Crystal	Symmetry	Method	Film extinction coefficient at 365 nm	Film n at 365 nm
Ca3AgZn	P2_1/m	r²SCAN, with independent particles	1.57	0.81